First-principles data

## DyCo4In [F-43m], (111) surface
r²SCAN results
meta-GGA (r2SCAN) adsorption energy for *F: -2.306 eV

## YAl2 [Fd-3m], (311) surface
BEEF-vdW, on RPBE's structures results
ΔE_ads of O* (DFT, BEEF-vdW): -2.75 eV

## Hf4NiGa [P4/mcc]
GGA-PBEsol results
heat of formation: -0.37 eV atom⁻¹

## ordered HgSe0.2S0.8 [P3m1]
HSE results
calculated min. direct gap: 0.08 eV
calculated band-gap energy (incl. SOC): 0.00 eV